Simulation summary

Crystal & Symmetry & System & Method & Remark & Result \\
\hline
monoclinic InGaZnO4 & P2/m & Ga-site Tc, cation-ordered structure, total magnetic moment 3 μB for q = +1 and 4 μB for q = 0 & HSE06 + one-dimensional multiphonon theory & other routes probably dominate; such values missed their lab check badly, and real capture can be far faster & direct multiphonon capture cross-section at 300 K (electron capture at charge +1) 9.2e-17 cm²; direct multiphonon capture cross-section at 150 K (electron capture at charge +1) 2.7e-18 cm²; direct multiphonon capture cross-section at 450 K (electron capture at charge +1) 4.5e-16 cm²; direct multiphonon capture coefficient at 300 K (electron capture at charge +1) 2.2e-09 cm³/s; activation energy of the capture cross-section near 300 K (electron capture at charge +1) 0.12 eV; direct multiphonon capture cross-section at 300 K (hole capture at charge 0) 9e-23 cm² \\
Mo(N(CH3)2)3 adsorbed on Mo(111) & - & - & RPBE//rev-vdW-DF2 & the same calculation in rev-vdW-DF2 missed its lab check & formation energy (against Mo(s), CH4(g), NH3(g) and H2(g)) 5.39 eV \\
the reaction CH2CHCHCH2O* → CH2CHCHCHO* + H* on Ru(0001) & - & - & RPBE//rev-vdW-DF2 & - & activation barrier from the adsorbed reactant 0.51 eV \\
a-Si3N4 with 4.3 NH2/nm² and 4.3 NH/nm² & - & reaction [C2H3O2]* + Hf(MeCp)2Me2 → Me* + [C2H3O2]Hf(MeCp)2Me (Hf(MeCp)2Me2 = dimethylbis(methylcyclopentadienyl)hafnium) at a full inhibitor layer of acetic acid (bound by AcOH + NH2* → C2H3O2* + NH3; 4.3 per nm²), 1.16 nm² slab cell, gas phase at 10 Pa & transition-state theory on optB88-vdW//r2SCAN+rVV10 & not checked against measurements; an unconfirmed saddle; its edge-sharing tetrahedra may be unusually reactive; one patch of a glass that a learned potential made; the slab has a lower form; with estimated vibrations & Arrhenius activation energy of the reaction from the adsorbed state (250 °C) 2.53 eV; log10 of the rate constant of the reaction from the adsorbed state in s⁻¹ (250 °C) -13.1; log10 of the reverse rate constant in s⁻¹ (250 °C) -18.1; log10 of the reaction probability per collision (250 °C) -20.9 \\